First-principles data

## K$_3$CuTe$_2$O$_9$ (space group Cmcm)
r²SCAN results
energy of formation: -1.24 eV/atom

## RbScHfO4 (space group P-1)
HSE06 results
energy of formation: -3.21 eV/atom

## SrPt2Zn3 (space group P6/mmm)
r²SCAN results
energy of formation: -0.67 eV/atom

## SrAl2O(BO3)2 (space group R32)
r2SCAN+rVV10 results
energy of formation: -3.08 eV/atom

## KLi$_2$Be$_3$P$_3$ (space group P6$_3$/mmc)
r²SCAN results
energy of formation: -0.55 eV/atom

## La$_3$TaAs$_5$ (space group P6$_3$/m), without spin polarization
r²SCAN results
energy of formation: -1.34 eV/atom

## TiMo2B2 (space group P4/mbm)
r²SCAN results
energy of formation: -0.68 eV/atom

## Nb$_6$IrAl (space group Pm-3)
r²SCAN results
energy of formation: -0.38 eV/atom

## sodium tetrafluoroaurate (NaAuF$_4$) (space group I4/mcm)
PBE results
energy of formation: -1.74 eV/atom

## HfRh$_6$B$_3$ (space group P6$_3$mc)
r²SCAN results
energy of formation: -0.55 eV/atom

## RbLi4F5 (space group F-43m)
HSE06 results
energy of formation: -2.80 eV/atom

## VO2 (space group Pbcn)
r²SCAN results
energy of formation: -2.65 eV/atom
experimental value: VO2 (P21/c): formation enthalpy = -717.6 kJ/mol (298.15 K)

## BaLa2CrTe5 (space group I4/mcm)
PBE results
energy of formation: -1.23 eV/atom

## Rb$_3$CuZrS$_4$ (space group P2/c)
r²SCAN results
energy of formation: -1.38 eV/atom

## MnPoBr$_6$ (space group Fdd2)
r2SCAN+U+rVV10 results
energy of formation: -0.80 eV/atom

## RaB$_6$ (space group Pm-3m), without spin polarization
PBE results
energy of formation: -0.34 eV/atom

## Sc$_2$FeIr$_5$B$_2$ (space group P4/mbm)
PBE results
energy of formation: -0.71 eV/atom

## Eu$_3$B$_2$N$_4$ (space group Immm)
r²SCAN results
energy of formation: -1.27 eV/atom

## RuBrCl7 (space group P-1)
r2SCAN+rVV10 results
energy of formation: -0.49 eV/atom

## HAsOI$_2$ (space group P-1)
r2SCAN+D4 results
energy of formation: -0.58 eV/atom

## rubidium aluminum tungstate (RbAlW$_2$O$_8$) (space group P-3m1)
PBE0 results
energy of formation: -2.40 eV/atom

## Cs$_2$KP (space group Pmmn)
r2SCAN+rVV10 results
energy of formation: -0.29 eV/atom

## Be$_3$TaN$_3$ (space group P-6m2)
PBE results
energy of formation: -1.05 eV/atom

## cubic cesium zirconium iodide
rev-vdW-DF2 results
energy of formation: -1.30 eV/atom